We ran PET-OMAD-S+D3(BJ) (machine-learned potential) on In3GaN2As2 in Cm and found that its arithmetic mean of the Voigt and Reuss shear moduli is 36.86 GPa, its Young's modulus E in the Hill approximation is 97.60 GPa, its ν_VRH is 0.324, its empirically estimated Vickers hardness is 5.566 GPa, its longitudinal sound speed in the polycrystalline material is 4.702 km s⁻¹ and its polycrystalline transverse sound velocity is 2.401 km s⁻¹.